Zn(Ge) in Yb2SnGe2 [P4/mbm] (1-in-12 replacement) was studied in SG4 (remark: doubtful: it includes the strain energy of another functional's geometry), where its energy of substitution equals 0.61 eV. Within r2SCAN+D4, Sb(Te) (site 7 of 8) in Hg10SSeTe8 [P1] (1-in-16 replacement) (remark: doubtful: it includes the strain energy of another functional's geometry) is found to have an energy of substitution of 0.90 eV. Within DFT (PBEsol), Pb(Ta) in TaPd [P4/nmm] (1-in-16 replacement) is found to have an energy of substitution of 1.17 eV. Sc(Fe) in L21 FeCo2Ga (1-in-8 replacement) was studied in optPBE-vdW (remark: doubtful: it includes the strain energy of another functional's geometry), where its energy of substitution equals -0.71 eV. Within DFT (PBEsol), I(S) in braggite PdPt3S4 (1-in-16 replacement) is found to have an energy of substitution of 1.98 eV. Si substituting for Sb in zinc-blende GaSb [F-43m] (1 in 16) was studied in LAK (remark: doubtful: it includes the strain energy of another functional's geometry), where its energy of substitution equals 0.95 eV. Ni substituting for Rh in RhPtGe [F-43m] (1 in 8) was studied in DFT (PBEsol), where its energy of substitution equals 0.41 eV. Within r2SCAN meta-GGA, Cd(Ag) in AgCuAu2Sn2 [C2/m] (1-in-6 replacement) is found to have an energy of substitution of 0.01 eV. Within WC, Sb(Cu) in 3R-CuAlO2 (1-in-13 replacement) (remark: doubtful: it includes the strain energy of another functional's geometry) is found to have an energy of substitution of 1.05 eV. Ti(In) (site 8 of 8) in In8As5Sb3 [Pm] (1-in-16 replacement) was studied in r2SCAN meta-GGA, where its energy of substitution equals 0.27 eV. Within r2SCAN+D3(BJ)-ATM, Sb substituting for S (site 1 of 3) in Cu3PS4 [Pmn21] (1 in 16) is found to have an energy of substitution of 2.31 eV. Within r2SCAN meta-GGA, F substituting for Cl (next to 1 Au) in Cs2CuAuCl6 [I4/mmm] (1 in 18) is found to have an energy of substitution of -0.99 eV. As(Te) (site 1 of 4) in MgCd7Te8 [Fmm2] (1-in-24 replacement) was studied in r2SCAN meta-GGA, where its energy of substitution equals 1.66 eV. Within optPBE-vdW, Nb substituting for Ta (next to 7 Al, 5 Cu, 1 Ta and 3 W) in Ta3WCu4Al4 [Cm] (1 in 9) (remark: doubtful: it includes the strain energy of another functional's geometry) is found to have an energy of substitution of -0.11 eV. Within mBEEF, Te(Sn) in chalcopyrite CdSnAs2 [I-42d] (1-in-8 replacement) (remark: doubtful: it includes the strain energy of another functional's geometry) is found to have an energy of substitution of 1.90 eV. W(Ta) in A15 Ta3Au (1-in-24 replacement) was studied in DFT (PBEsol), where its energy of substitution equals 0.48 eV. Ni(Au) (site 2 of 3) in La2Au4CuGa3 [P-4m2] (1-in-16 replacement) was studied in DFT (PBEsol), where its energy of substitution equals 0.48 eV. Al(Ge) (site 1 of 13) in SnGe13C2 [Cm] (1-in-39 replacement) was studied in HSE06 hybrid DFT (remark: doubtful: it includes the strain energy of another functional's geometry), where its energy of substitution equals 0.27 eV. Br(O) in α-TeO2 [P41212] (1-in-16 replacement) was studied in DFT (PBEsol), where its energy of substitution equals 3.10 eV. S(Te) in 1T-HfTe2 (1-in-18 replacement) was studied in r2SCAN+D3(BJ), where its energy of substitution equals -1.24 eV. Within PET-OMat-S (machine-learned potential), La(Ba) in BaMgB2O5 [C2] (1-in-6 replacement) is found to have an energy of substitution of -0.68 eV. Within BLYP, P(O) (site 2 of 2) in LaScBi2O6 [R3] (1-in-24 replacement) (remark: doubtful: it includes the strain energy of another functional's geometry) is found to have an energy of substitution of 5.48 eV. S substituting for O (2-fold site) in CdPtRh2O6 [Cmmm] (1 in 24) was studied in SevenNet-l3i5 (machine-learned potential), where its energy of substitution equals 2.10 eV. Within HSE06 hybrid DFT, Sn(As) in H6AsNO4 [I-42d] (1-in-4 replacement) (remark: doubtful: it includes the strain energy of another functional's geometry) is found to have an energy of substitution of 2.77 eV. Cu substituting for Mg (11-fold site) in Mg9Si5 [P63/m] (1 in 18) was studied in PET-MAD-S 1.6 (machine-learned potential), where its energy of substitution equals 0.90 eV. Au substituting for Pd in CaPd4Ge2 [P42/mnm] (1 in 16) was studied in HSE06 hybrid DFT, where its energy of substitution equals 0.78 eV. Ga(Zn) (site 2 of 2) in MgBe2Zn2S5 [R3m] (1-in-6 replacement) was studied in PET-OMat-S (machine-learned potential), where its energy of substitution equals 1.23 eV. Within DFT (PBEsol), Ge(Zn) in zinc-blende ZnS [F-43m] (1-in-16 replacement) is found to have an energy of substitution of 2.25 eV. Within r2SCAN meta-GGA, Sn(In) in InAlBi2 [I-42d] (1-in-8 replacement) is found to have an energy of substitution of 0.69 eV. Lu substituting for Sc (site 2 of 3) in Sc3HfC2Sb2 [P3m1] (1 in 12) was studied in r2SCAN+SOC (remark: doubtful: it includes the strain energy of another functional's geometry), where its energy of substitution equals 0.16 eV. B(C) (5-fold site) in Ti2Al2Hf2C5 [R-3m] (1-in-15 replacement) was studied in HSE06 hybrid DFT, where its energy of substitution equals 1.73 eV. Within DFT (PBEsol), Hf substituting for La in LaPtGe3 [I4mm] (1 in 5) is found to have an energy of substitution of 3.35 eV.